Q: What does optB88-vdW give for tetragonal Pb<sub>3</sub>SnSeTe<sub>3</sub> [P4/mmm] (+2% equibiaxial strain in (001))?
A: The strain-induced change in total energy is 9.244 meV/atom and the average of the two in-plane principal stresses (tension taken as positive) is 2.022 GPa.

Task: estimate the PBEsol result for tetragonal ordered Cs<sub>1.5</sub>K<sub>0.5</sub>S [P-4m2].
Answer: static dielectric constant κ 7.5